Computed values

With r2SCAN, we obtain for IrCoSi in P4/nmm (remark: doubtful: two programs disagree under PBEsol) an absorption index k at 589 nm of 2.689.
With PBEsol, we obtain for GaWNb in No. 107 (remark: doubtful: two programs disagree under PBEsol) an absorption index k at 589 nm of 2.670.
Calculations on GaCr4 in No. 87 with r2SCAN (remark: doubtful: two programs disagree under PBEsol) yield an absorption index k at 589 nm of 4.084.
Calculations on TaMnO2F4 in P4/mmm (1 + 1 superlattice) with r2SCAN (remark: doubtful: two programs disagree under PBEsol) yield an absorption index k at 589 nm of 0.297.
Calculations on WTaHf2Si2 in No. 31 ((2+2) SL) with PBEsol (remark: doubtful: two programs disagree under PBEsol) yield an absorption index k at 589 nm of 2.886.
Calculations on SnW3 in No. 223 with PBEsol (remark: doubtful: two programs disagree under PBEsol) yield an absorption index k at 589 nm of 3.154.
Calculations on PdNb2 in No. 140 with r2SCAN (remark: doubtful: two programs disagree under PBEsol) yield an absorption index k at 589 nm of 4.213.
Calculations on ordered Ba0.5Sr0.5CdBiH in No. 99 ((1+1) SL) with rev-vdW-DF2 (remark: doubtful) yield an absorption index k at 589 nm of 2.197.
Calculations on W3Pb in Pm-3n with r2SCAN (remark: doubtful: two programs disagree under PBEsol) yield an absorption index k at 589 nm of 3.107.
With PBEsol, we obtain for GaNbTa in No. 107 (remark: doubtful: two programs disagree under PBEsol) an absorption index k at 589 nm of 2.795.
With r2SCAN, we obtain for ordered In0.5Ga0.5As0.25P0.25Sb0.5 in No. 3 ((2+2) SL) an absorption index k at 589 nm of 0.971 and a real refractive index (193 nm) of 1.019.